Computed values

At the r2SCAN level, TiIn (P4/mmm) shows a calculated energy gap of 0.0 eV.